Computed values

| Compound | Space group | Case | Functional | Remark | Energy of formation [eV/atom] |
|---|---|---|---|---|---|
| tetragonal H4Pb2CuO4I2 | P4mm, #99 | - | r2SCAN | - | -1.04 |
| tetragonal lithium potassium molybdate | I-4, #82 | - | HSE06 | - | -2.15 |
| rhombohedral KAgCl3 | R-3c, #167 | - | HSE06 | doubtful: it includes the strain energy of another functional's geometry | -1.04 |
| K4Sn4As2SbP | Cm | - | LDA | doubtful: it includes the strain energy of another functional's geometry | -0.38 |
| triclinic Pt4Ge | P-1, #2 | - | PBEsol | - | -0.21 |
| rhombohedral Ga2Al5As2Sb5 | R3m, #160 | - | PBEsol | - | -0.17 |
| trigonal TaNbCo4 | P-3m1, #164 | P-3m1 ordered phase, 38% dissimilar pairs | HSE06 | doubtful: it includes the strain energy of another functional's geometry | -0.07 |
| hexagonal Gd5Pb3C | P-6c2, #188 | - | PBE+U | - | -0.51 |